Computed values

| Compound | Symmetry | Method | Net magnetic moment [μB/atom] | experimental value |
|---|---|---|---|---|
| C₄LiN₄Tl | No. 215 | HSE06 | 0.0 | - |
| Ni₄Sc₃Ti | No. 123 | r²SCAN | 0.0 | - |
| Cu₂MgSSiTe₃ | No. 8 | r2SCAN+rVV10 | 0.0 | - |
| Heusler AlCrFe₂ | - | r²SCAN | 0.0 | saturation moment per atom 0.417 μB (L2_1) |